[LAK on r2SCAN geometries] non-crystalline InGaZnO4, O atom (bonded to 1 In, 1 Ga and 2 Zn; 3.88 Å from the defect) at an O vacancy (charge +2; the missing O was bonded to 1 In, 1 Ga and 1 Zn; nearest metals In at 2.1 Å, Ga at 2.3 Å, Zn at 2.4 Å, In at 3.0 Å and In at 3.4 Å) (remark: such values missed their lab check; a learned potential made the glass): ¹⁷O NMR quadrupolar coupling parameter C_Q = -3.18 MHz
[LAK on r2SCAN geometries] In-Ga-Zn oxide (amorphous, 1:1:2 metal atomic ratio), O atom (bonded to 1 In, 1 Ga and 1 Zn; 2.85 Å from the defect) at an O vacancy holding one H (charge +1; as H on metal; the missing O was bonded to 1 In, 1 Ga and 1 Zn; nearest metals Ga at 1.6 Å, In at 2.1 Å, Zn at 2.4 Å, Zn at 3.2 Å and Zn at 3.3 Å) (remark: such values missed their lab check; a learned potential made the glass): ¹⁷O NMR quadrupolar coupling parameter C_Q = 5.31 MHz
[r2SCAN with semicore states] amorphous oxide of In and Zn in the atomic ratio 1:3, O atom (bonded to 2 In and 2 Zn at 1.96 to 2.31 Å), non-defective cell, melt-quench realization 1 (remark: such values missed their lab check; a learned potential made the glass): ¹⁷O NMR quadrupolar coupling parameter C_Q = -1.49 MHz
[LAK on r2SCAN geometries] amorphous oxide of In and Zn in the atomic ratio 1:2, O atom (bonded to 1 In and 2 Zn at 1.88 to 2.12 Å), non-defective cell, melt-quench realization 2 (remark: such values missed their lab check; a learned potential made the glass): ¹⁷O NMR quadrupolar coupling parameter C_Q = 3.50 MHz
[HSE06 on r2SCAN geometries] In-Ga-Zn oxide (amorphous, 3:2:1 metal atomic ratio), O atom (bonded to 1 In, 2 Ga and 1 Zn; to 1 In and 2 Ga without the defect; 2.95 Å from the defect) at an O vacancy holding two H (charge 0; as two H on metals; the missing O was bonded to 2 In and 1 Zn; nearest metals In at 2.0 Å, Zn at 2.3 Å, In at 2.4 Å, Ga at 2.8 Å and Ga at 3.4 Å) (remark: such values missed their lab check; a learned potential made the glass): ¹⁷O NMR quadrupolar coupling parameter C_Q = 2.77 MHz
[LAK on r2SCAN geometries] amorphous oxide of In and Ga in the atomic ratio 2:1, O atom (bonded to 4 In; 3.24 Å from the defect) at interstitial H (charge +1; as a hydroxyl; nearest metals Ga at 2.3 Å, Ga at 2.5 Å, In at 2.7 Å, In at 3.1 Å and In at 3.3 Å) (remark: such values missed their lab check; a learned potential made the glass; includes a lasting rearrangement of the glass): ¹⁷O NMR quadrupolar coupling parameter C_Q = 1.16 MHz
[r2SCAN with semicore states] amorphous In-Ga-Zn oxide (In:Ga:Zn = 5:1:3), O atom (bonded to 3 In and 1 Zn at 2.02 to 2.31 Å), defect-free, quenched sample 3 (remark: such values missed their lab check; a learned potential made the glass): ¹⁷O NMR quadrupolar coupling parameter C_Q = 3.21 MHz
[LAK on r2SCAN geometries] In-Ga-Zn oxide (amorphous, 3:1:2 metal atomic ratio), O atom (bonded to 3 In and 1 Ga; 3.83 Å from the defect) at interstitial H (charge +1; as a hydroxyl; nearest metals Zn at 2.3 Å, Ga at 2.4 Å, Zn at 2.7 Å, In at 2.8 Å and Ga at 2.9 Å) (remark: such values missed their lab check; a learned potential made the glass; the sign means little, as η is near 1): ¹⁷O NMR quadrupolar coupling parameter C_Q = -3.28 MHz